Calculated properties

formula  space group  theory  remark  lattice constant c [Å]
MgIrLi2  I4/mmm  PBEsol  doubtful  7.938